Calculated properties

When an O dangling bond (backed by one Si) near the interface of amorphous SiO2 on monolayer MoS2 (0.8 Å into the amorphous SiO2 from interface 2) is calculated with TASK (remark: one site in one model; shallow levels aren't counted; includes a wider rearrangement of the stack), the stable charge state with the Fermi level at the VBM of monolayer MoS2 is 1 e and the q_stable (EF = E_CBM of monolayer MoS2) is -1 e.
When O_i near the a-Al2O3/1L-MoS2 interface (5.5 Å into the amorphous Al2O3 from interface 1, bonded to 2 Al + 1 O at charge +1, bonded to 3 Al at charge -2) is calculated with HISS (remark: one site in one model; shallow levels aren't counted; its depth differs with its charge), the stable charge state with the Fermi level at the VBM of monolayer MoS2 is 1 e and the q_stable (EF = E_CBM of monolayer MoS2) is -2 e.